{"compound": "(10-10)-oriented SrCaGe surface", "space_group": "#189", "system": "slab thickness = 20.8 Å", "method": "PBEsol", "work function [eV]": 2.28}
{"compound": "(001)-oriented Rb surface", "space_group": "#139", "system": "slab thickness = 16.0 Å", "method": "HISS", "work function [eV]": 2.08, "measured": "Rb (bcc, Im-3m): work function 2.15 eV (polycrystal, single experimental value)"}
{"compound": "RhPt3", "space_group": "Pm-3m", "system": "(111) surface, 4.5 Å film", "method": "r2SCAN", "work function [eV]": 5.61}
{"compound": "(100)-oriented Ni5Sn surface", "space_group": "#65", "system": "slab thickness = 5.5 Å", "method": "PBEsol", "work function [eV]": 4.85}